DFT results

compound, case, method, result
gaseous BiI2, name: bismuth diiodide, ωB97M-V//ωB97X-D3(BJ), Bi 6p component of the MO hosting the attached electron after geometry relaxation of the anion 77 %; I 5p component of the MO hosting the attached electron after geometry relaxation of the anion 21 %; excess-electron orbital RMS radius (optimised anion) 2.2 Å
gaseous Bi(NH2), name: amidobismuth, ωB97M-V//ωB97X-D3(BJ), Bi 6p component of the MO hosting the attached electron after geometry relaxation of the anion 98 %; excess-electron orbital RMS radius (optimised anion) 2.1 Å